Within hybrid DFT (HSE06), FePt₃ (P6₃/mmc) (remark: doubtful) is found to have a spin polarization around the Fermi energy of -22.79 %.
The (100) surface of FeRh₂Sn (I4/mmm) (film thickness 8.2 Å) was studied in SOGGA (remark: doubtful), where its spin polarization around the Fermi energy equals -39.25 %.
Within DFT (r2SCAN), the (100) surface of GdCr₂Si₂ (I4/mmm) (film thickness 3.8 Å) (remark: doubtful) is found to have a spin polarization around the Fermi energy of 78.92 %.
Within r²SCAN+D3(BJ)-ATM, a Zr dopant on a vanadium site (Zr_V) in paramontroseite VO₂ (substitution level 1/8) is found to have a spin polarization around the Fermi energy of 99.34 % and a total spin magnetic moment of the cell of 7 μB.
Within DFT (PBEsol), the (100) surface of Tm₂Pd₂In (P4/mbm) (film thickness 3.8 Å) is found to have a spin polarization around the Fermi energy of -84.87 % and a highest spin magnetic moment among all atomic sites of 1.288 μB.
Within r²SCAN-L, Gd3GaO (Pm-3m) is found to have a spin polarization around the Fermi energy of -52.31 % and a highest spin magnetic moment among all atomic sites of 6.797 μB.
Within DFT (r2SCAN), Fe substituting for Mn (8-fold site) in Ti2WMn3 (P4/mmm) (8.33% Fe) is found to have a spin polarization around the Fermi energy of -38.26 %, a total spin magnetic moment of the cell of 2.027 μB and a highest spin magnetic moment among all atomic sites of 1.524 μB.
Within DFT (r2SCAN), the (101̄1) surface of Fe₃Ga₂ (R3̄m) (film thickness 4.2 Å) (remark: doubtful) is found to have a spin polarization around the Fermi energy of -44.33 %.
Within DFT (PBEsol), MgCe₂Si₂ (P4/mbm) (remark: doubtful: the average over energy may be far from the value at the Fermi level itself, and can even change the other way) is found to have a spin polarization around the Fermi energy of 44.67 %.
Mn4Co4Si3Ge (Pm) was studied in DFT (r2SCAN), where its spin polarization around the Fermi energy equals -2.53 %, its highest spin magnetic moment among all atomic sites equals 3.497 μB and its ΔH_mix relative to MnCoSi (Pnma) and MnCoGe (Pnma) equals 1.138 meV per atom.
Within WC, Cu substituting for Fe in Sr2FeNiO6 (Fm-3m) (1 in 4) (remark: doubtful) is found to have a spin polarization around the Fermi energy of -38.81 % and a total spin magnetic moment of the cell of 15.9 μB.
The (110) surface of Fe₅Co₂Pt₂Ni (P4mm) (film thickness 7.6 Å) was studied in r²SCAN+rVV10 (remark: doubtful), where its spin polarization around the Fermi energy equals -57.63 %.
A Cr dopant on a Mo site (CrMo) (15-fold site) in Mo₄Ni₃ (Cmmm) (substitution level 1/16) was studied in DFT (r2SCAN), where its spin polarization around the Fermi energy equals -0.17 %, its total spin magnetic moment of the cell equals 8.836 μB and its highest spin magnetic moment among all atomic sites equals 3.020 μB.
Within DFT (LDA), NaRhF₆ (Fm3̄m) is found to have a spin polarization around the Fermi energy of -84.79 % and a highest spin magnetic moment among all atomic sites of 1.181 μB.
The (110) surface of Fe₇Ga₃ (C2/m) (film thickness 10.5 Å) was studied in BEEF-vdW (remark: doubtful), where its spin polarization around the Fermi energy equals -39.63 %.
A 2D form of VPt₂S₄Te₂ (C2/m) (layer count 2) was studied in rVV10 (remark: doubtful), where its spin polarization around the Fermi energy equals 66.04 %.
A neutral Co-on-In antisite defect (CoIn) in InCoF₆ (R3̄) (32-atom supercell) was studied in DFT (r2SCAN) (remark: doubtful: the cell's symmetry or starting geometry may have kept it from a lower structure), where its spin polarization around the Fermi energy equals -97.08 %.
A Nb dopant on a Mn site (NbMn) in PtMn (P4/mmm) (substitution level 1/16) was studied in hybrid DFT (HSE06), where its spin polarization around the Fermi energy equals -12.66 %, its total spin magnetic moment of the cell equals 3.804 μB and its highest spin magnetic moment among all atomic sites equals 4.298 μB.
Within TM, a Mn dopant on a vanadium site (Mn_V) in B2 VRu (Pm3̄m) (6.25% Mn doping) is found to have a spin polarization around the Fermi energy of 30.06 %, a total spin magnetic moment of the cell of 12.07 μB and a highest spin magnetic moment among all atomic sites of 3.544 μB.
Within DFT (PBEsol), the (100) surface of VCr₈ (I4/mmm) (film thickness 4.2 Å) (remark: doubtful) is found to have a spin polarization around the Fermi energy of 19.88 % and a highest spin magnetic moment among all atomic sites of 1.984 μB.
Within DFT (r2SCAN), a (100) thin film of LaSnO (around 10 Å in thickness, indices relative to the ordered structure's axes, outermost La exchanged for Gd) is found to have a spin polarization around the Fermi energy of -0.88 % and a highest spin magnetic moment among all atomic sites of 6.891 μB.
Within DFT (r2SCAN), a Ta dopant on a Zr site (TaZr) in Mg₂ZrNi₉ (R3̄m) (substitution level 1/4) (remark: doubtful) is found to have a spin polarization around the Fermi energy of -27.91 %, a total spin magnetic moment of the cell of 9.407 μB and a highest spin magnetic moment among all atomic sites of 0.334 μB.
Within DFT (PBEsol), ErCoIn5 (P4/mmm) is found to have a spin polarization around the Fermi energy of -66.25 % and a highest spin magnetic moment among all atomic sites of 2.457 μB.
Ni₂CuAl (R3̄m) was studied in DFT (r2SCAN) (remark: doubtful: the average over energy may be far from the value at the Fermi level itself, and can even change the other way), where its spin polarization around the Fermi energy equals -39.54 %.
A neutral vacant Pt site (VPt) (next to 3 Se and 3 Te) in TiPt₂Se₃Te₃ (P3m1) (36-atom supercell) was studied in rVV10, where its spin polarization around the Fermi energy equals 16.82 % and its total spin magnetic moment of the cell equals 1 μB.
A (100) thin film of Mg₂Ru₂Sn (around 10 Å in thickness, indices relative to the ordered structure's axes, outermost Mg exchanged for Ag) was studied in DFT (r2SCAN), where its spin polarization around the Fermi energy equals -11.25 % and its highest spin magnetic moment among all atomic sites equals 1.359 μB.
Within DFT (PBEsol), the (110) surface of FeCoPt₄Ni₄ (P4mm) (film thickness 3.8 Å) (remark: doubtful) is found to have a spin polarization around the Fermi energy of -55.38 %.
Within DFT (PBEsol), a Hf dopant on a Ti site (HfTi) (16-fold site) in eta-carbide-type Ti₄Ni₂O (substitution level 1/16) (remark: doubtful: the cells may be in different spin or electronic states, so their differences needn't come from the stated change) is found to have a spin polarization around the Fermi energy of 0.51 %, a total spin magnetic moment of the cell of 0.813 μB and a highest spin magnetic moment among all atomic sites of 0.181 μB.
The (110) surface of Y₃Co₂Ni (P4/mmm) (film thickness 4.7 Å) was studied in hybrid DFT (HSE06), where its spin polarization around the Fermi energy equals 4.30 % and its highest spin magnetic moment among all atomic sites equals 1.806 μB.
Within DFT (PBEsol), Ho₂Fe₆BC₃ (P6̄m2) is found to have a spin polarization around the Fermi energy of -59.36 % and a highest spin magnetic moment among all atomic sites of 3.691 μB.
The (101) surface of Sc3RhCo2 (P4/mmm) (11.8 Å film) was studied in DFT (r2SCAN), where its spin polarization around the Fermi energy equals 18.18 % and its highest spin magnetic moment among all atomic sites equals 1.736 μB.
Within hybrid DFT (HSE06), the (111) surface of CrIr3 (Pm-3m) (4.4 Å film) (remark: doubtful) is found to have a spin polarization around the Fermi energy of 33.10 %.